DFT results

Compound  Case  Functional  Remark  Result
amorphous Al2O3 on amorphous SiO2  O atom (bonded to 3 Al at 1.74 to 1.95 Å; 2.7 Å from the defect's centre; 3.2 Å into the amorphous Al2O3 from the interface) at an O vacancy with added 2 H (charge 0; 0.8 Å into the amorphous Al2O3 from the interface) in a stack  PBEsol ΔSCF on HSE06 geometries  atoms' shifts narrowly missed their lab check; one small model of the interface  core-level O 1s binding-energy shift (relative to the same atom without the defect) 0.20 eV; initial-state part of the O 1s shift (relative to the same atom without the defect) 0.36 eV; final-state (screening) part of the O 1s shift (relative to the same atom without the defect) -0.16 eV
beta-Ga2O3  defect pair of a substitutional Hf impurity at the Ga site and interstitial O, charge +1, on the Ga site with 6 O at 1.94 to 2.07 Å and the O site with 3 Ga at 1.84 to 1.94 Å, atom: O with 1 O at 1.54 Å, 1 Ga at 2.05 Å and 1 Hf at 2.12 Å, part of the defect  r2SCAN ΔSCF  such values missed their lab check  core-level O 1s binding-energy shift (relative to the mean over O's sites in the perfect crystal) 1.87 eV; initial-state part of the O 1s shift (relative to the mean over O's sites in the perfect crystal) 2.26 eV; final-state (screening) part of the O 1s shift (relative to the mean over O's sites in the perfect crystal) -0.39 eV
hydroxylated hexagonal La2O3(0001) (10.0 OH/nm²)  surface O atom (bonded to 2 La, and to Zr of the adsorbate; 0.2 Å below the adsorbate-free surface's top heavy atom) beside the adsorbed product of the step O-H* + Zr(NEtMe)4 → O-Zr(NEtMe)3* + HNEtMe, coverage 0.83 × 10¹⁴ cm⁻²  PBEsol ΔSCF on r2SCAN+rVV10 geometries  its lab check passed, but had no case like this; one of several forms of this termination; the surface is metastable, as it has a lower form; the substrate's O line converged slowly; the product may have lower forms; a little less sure, as it converged slowly  core-level O 1s binding-energy shift (relative to the substrate's own line) 0.54 eV
TiN(001)/HfO2(010)/TiN(001) heterostructure with HfO2 in the monoclinic phase  O atom (bonded to 1 Al at 1.77 Å, 1 Hf at 1.99 Å and 1 Ti at 2.04 Å; bonded to the added Al; 2.0 Å into the monoclinic HfO2(010) from the electrode's outer plane) at Al on Hf's site (3.3 Å into the monoclinic HfO2(010) from the electrode's outer plane) in a stack  r2SCAN ΔSCF  atoms' shifts narrowly missed their lab check; one small model of the interface; the stack has a lower, rebuilt form  core-level O 1s binding-energy shift (relative to the same atom without the defect) -0.26 eV
uncovered (110) face of molybdenum  O atom (bonded to P, and to 2 Mo of the surface) of intact adsorbed BuPO3H2, coverage 0.65 × 10¹⁴ cm⁻²  r2SCAN ΔSCF on r2SCAN+rVV10 geometries  not checked against measurements  core-level O 1s binding-energy shift (relative to O bonded to P in gaseous BuPO3H2, after adding the adsorbate-free surface's work function) 0.31 eV; initial-state part of the O 1s shift (relative to O bonded to P in gaseous BuPO3H2, after adding the adsorbate-free surface's work function) 3.17 eV; final-state (screening) part of the O 1s shift (relative to O bonded to P in gaseous BuPO3H2, after adding the adsorbate-free surface's work function) -2.86 eV
amorphous InGaO_x (In/Ga = 1/5)  O atom (neighbours Ga at 1.84 Å (which has 4 O), Ga at 1.85 Å (4 O), In at 2.19 Å (6 O)), undefected host, quenched structure no. 8  LAK ΔSCF on r2SCAN geometries  not checked against measurements; a learned potential made the glass  core-level O 1s binding-energy shift (relative to its element's mean in the defect-free film) -0.02 eV
amorphous indium gallium zinc oxide with an atomic ratio of In:Ga:Zn = 2:1:1  random atom, no defects introduced  HSE06 ΔSCF on r2SCAN geometries  not checked against measurements; a learned potential made the glass  core-level O 1s binding-energy shift (relative to its element's mean in the defect-free film, mean over the 7 sites where it's bonded to 3 In and 1 Ga) 0.17 eV; core-level O 1s binding-energy shift (relative to its element's mean in the defect-free film, mean over the 7 sites where it's bonded to 4 In) -0.19 eV; core-level O 1s binding-energy shift (relative to its element's mean in the defect-free film, mean over the 4 sites where it's bonded to 1 In, 2 Ga and 1 Zn) 0.61 eV
MIM capacitor with TiN(001) electrodes, amorphous HfO2 and amorphous SiO2 dielectrics and 1.7 added O per nm²  O atom (bonded to 2 Si at 1.59 to 1.66 Å with an angle of 166°; 2.2 Å from the defect's centre; 4.0 Å into the amorphous SiO2 from the electrode's outer plane) at an O vacancy (2.0 Å into the amorphous SiO2 from the electrode's outer plane) in a stack  PBEsol ΔSCF on r2SCAN geometries  atoms' shifts narrowly missed their lab check; one small model of the interface; the stack has a lower, rebuilt form; the shift's zero is unsure by a few tenths of an eV; includes this model's interface dipole  core-level O 1s binding-energy shift (relative to the mean line 3 to 5.5 Å from the metal in the amorphous HfO2 without the defect) 0.24 eV; initial-state part of the O 1s shift (relative to the mean line 3 to 5.5 Å from the metal in the amorphous HfO2 without the defect) -0.80 eV; final-state (screening) part of the O 1s shift (relative to the mean line 3 to 5.5 Å from the metal in the amorphous HfO2 without the defect) 1.04 eV
hydroxylated (0001) slab of wurtzite ZnO (bridging OH: 5.6 nm⁻²)  O atom (in C3H9O3Sn; bonded to C and Sn, and to Zn of the surface) of the adsorbed product of the step O-H* + Sn(OMe)4 → O-Sn(OMe)3* + MeOH, coverage 0.92 × 10¹⁴ cm⁻²  HSE06 ΔSCF on r2SCAN+rVV10 geometries  not checked against measurements; the slab has an unscreened polarization field; the product may have lower forms  core-level O 1s binding-energy shift (relative to O bonded to C and Sn in gaseous Sn(OMe)4) -2.53 eV
amorphous indium gallium zinc oxide with an atomic ratio of In:Ga:Zn = 1:2:1  O atom (of a hydroxyl; neighbours Ga at 1.99 Å (which has 5 O), Zn at 2.25 Å (4 O), In at 2.28 Å (6 O); H at 1.003 Å; 1.0 Å from the defect) at interstitial H (charge +1; as a hydroxyl; nearest metals Zn at 2.3 Å, In at 2.4 Å, Ga at 2.6 Å, In at 2.6 Å and Ga at 2.8 Å)  r2SCAN ΔSCF  a learned potential made the glass; without the cell's charged background, about 0.2 eV higher per unit of positive charge  core-level O 1s binding-energy shift (relative to its element's mean in the defect-free film) 0.97 eV
single-layer WS2 with an amorphous HfO2 overlayer  O atom (bonded to 1 O at 1.44 Å and 3 Hf at 2.30 to 2.32 Å; 1.4 Å from the defect's centre; 3.2 Å into the amorphous HfO2 from the interface) at an O dangling bond (backed by one Hf) (charge +1; 2.5 Å into the amorphous HfO2 from the interface) in a stack  PBEsol ΔSCF on HSE06+D3(BJ) geometries  atoms' shifts narrowly missed their lab check; one small model of the interface; atoms move off their sites  core-level O 1s binding-energy shift (relative to the same atom without the defect) 2.91 eV; initial-state part of the O 1s shift (relative to the same atom without the defect) 2.81 eV; final-state (screening) part of the O 1s shift (relative to the same atom without the defect) 0.10 eV
amorphous GaZnO_x (Ga/Zn = 1/5)  O atom (neighbours Zn at 1.95 Å (which has 3 O), Zn at 1.97 Å (4 O), Zn at 2.02 Å (4 O), Zn at 2.02 Å (4 O); 2.99 Å from the defect) at an O vacancy (charge 0; the missing O was bonded to 2 Ga and 1 Zn; nearest metals Ga at 1.5 Å, Ga at 1.5 Å, Zn at 2.1 Å, Zn at 3.0 Å and Zn at 3.4 Å)  HSE06 ΔSCF on r2SCAN geometries  not checked against measurements; a learned potential made the glass  core-level O 1s binding-energy shift (relative to its element's mean in the defect-free film) 0.14 eV
amorphous SiO2/amorphous InGaZnO4 heterostructure  O atom (bonded to 1 Ga at 1.94 Å and 3 Zn at 1.98 to 2.09 Å; 2.9 Å from the defect's centre; 2.2 Å into the amorphous InGaZnO4 from the interface) at interstitial O (charge -2; 1.8 Å into the amorphous InGaZnO4 from the interface) in a stack  HSE06 ΔSCF  atoms' shifts narrowly missed their lab check; one small model of the interface; includes a wider rearrangement of the stack  core-level O 1s binding-energy shift (relative to the mean line inside the amorphous InGaZnO4 without the defect) -0.08 eV
amorphous indium gallium zinc oxide with an atomic ratio of In:Ga:Zn = 4:1:1  O atom (neighbours Zn at 1.97 Å (which has 4 O), In at 2.10 Å (5 O), In at 2.10 Å (5 O), In at 2.38 Å (4 O); 2.32 Å from the defect) at an O vacancy holding two H (charge 0; as two H on metals; the missing O was bonded to 3 In; nearest metals In at 2.1 Å, In at 2.2 Å, In at 2.2 Å, In at 3.0 Å and In at 3.4 Å)  HSE06 ΔSCF on r2SCAN geometries  not checked against measurements; a learned potential made the glass  core-level O 1s binding-energy shift (relative to its element's mean in the defect-free film) 0.28 eV
amorphous In-Zn oxide (In:Zn = 5:1)  O atom (neighbours Zn at 1.86 Å (which has 4 O), In at 2.03 Å (5 O), In at 2.12 Å (5 O); 2.11 Å from the defect) at an O vacancy (charge +2; the missing O was bonded to 3 In; nearest metals In at 2.1 Å, In at 2.1 Å, In at 2.7 Å, Zn at 3.0 Å and In at 3.8 Å)  LAK ΔSCF on r2SCAN geometries  not checked against measurements; a learned potential made the glass; without the cell's charged background, about 0.2 eV higher per unit of positive charge  core-level O 1s binding-energy shift (relative to its element's mean in the defect-free film) 0.63 eV
amorphous HfO2/amorphous In3GaZn2O8 heterostructure  O atom (bonded to 1 H at 0.97 Å, 1 Ga at 1.90 Å and 1 In at 2.21 Å; bonded to the added H; 6.3 Å into the amorphous In3GaZn2O8 from the interface) at W on In's site with added H (charge +4; 4.5 Å into the amorphous In3GaZn2O8 from the interface) in a stack  PBEsol ΔSCF on HSE06 geometries  atoms' shifts narrowly missed their lab check; one small model of the interface; includes a wider rearrangement of the stack  core-level O 1s binding-energy shift (relative to the same atom without the defect) 2.55 eV; initial-state part of the O 1s shift (relative to the same atom without the defect) 1.76 eV; final-state (screening) part of the O 1s shift (relative to the same atom without the defect) 0.79 eV